Benchmark for elpasolite Cs2KScCl6

### Lattice constant a
| source | value | notes |
|---|---|---|
| r2SCAN | 10.92 Å | calculated |
| HSE06 | 11.01 Å | calculated |
| PBEsol | 10.82 Å | calculated |
| PBE | 11.07 Å | calculated |
| experiment | 10.88 Å | elpasolite (cubic K2NaAlF6 type), powder X-ray diffraction |
| experiment | 10.873 Å | elpasolite |